Simulation summary

[r²SCAN ΔSCF on r²SCAN+rVV10 geometries] adsorbate-free Rh(111), surface Rh atom (bonded to 9 Rh, and to Cl of the adsorbate; 0.2 Å above the adsorbate-free surface's top heavy atom; one of 3 alike) beside intact adsorbed InCl3, surface concentration Γ = 1.01 nm⁻² (remark: its lab check passed, but had no case like this; at best metastable, as a reacted form is lower): EB(Rh 3d5/2) (EF = 0, calibrated to one experimental line) = 306.99 eV, Rh 3d5/2 binding energy shift relative to the substrate peak = -0.23 eV, initial-state component of the Rh 3d5/2 binding energy shift with respect to the substrate line = -0.34 eV, Rh 3d5/2 XPS shift due to final-state effects, measured from the substrate's own peak = 0.11 eV